Calculated properties

c-BP(110) surface, slab thickness = 6.4 Å by PBE -> surface energy σ 1.93 J/m²